compound & space group & method & result \\
\hline
AgMgPd$_{4}$ & No. 65 & DFT (r2SCAN) & plasma frequency 5.48 eV; rms Fermi velocity 6.34 ×10⁵ m/s; resistivity times mean free path 11.4 ×10⁻¹⁶ Ω m²; lowest plasma frequency 5.17 eV; highest plasma frequency 5.85 eV; resistivity times mean free path along best axis 9.68 ×10⁻¹⁶ Ω m² \\
GaLaNNi$_{2}$ & No. 63 & DFT (r2SCAN) & formation energy -0.7 eV per atom \\